Calculated properties

According to r²SCAN, substitutional gold on the gallium site (AuGa) in zincblende gallium monoarsenide (q = -2) (remark: such values missed their lab check; one k-point can split like atoms by about 0.3 eV) has an As 3d core-electron binding energy shift ΔCEBE referenced to defect-free bulk (initial-state model, mean of 4 atoms at a distance of 2.5 Å from the defect centre) of -0.84 eV.